First-principles data

C₁₀H₁₇NO₃S [P1̄, #2]
functional: r2SCAN+rVV10
ΔE_f: -0.33 eV atom⁻¹